Calculated properties

Q: What does DFT (r2SCAN) give for neutral interstitial mercury in orthorhombic InHg2CsTe4 in I222, #23 (32-atom cell)?
A: The maximum host-atom displacement is 0.119 Å.

Q: What does DFT (r2SCAN) give for tetragonal AgLi2AsSe4 in I-42m, #121?
A: The compression modulus is 34 GPa.